Calculations on BaPbBiTaO6 (Cm) with LDA (remark: doubtful) yield a mean electron mass of 0.61 electron masses.